Computed values

ZnBa2O3 (C2/c), Mn_{Zn}, site fraction 1/4; mTASK (remark: doubtful: differences from other cells or methods may come from unequal k-meshes, smearings or other settings); maximum atom-resolved spin moment 4.506 μ_B
Cu2LiKCl4 (I222), neutral v_{Cl}, supercell of 32 atoms; r2SCAN (remark: doubtful: the result may have an error that comes from the set-up or the analysis); maximum atom-resolved spin moment 0.133 μ_B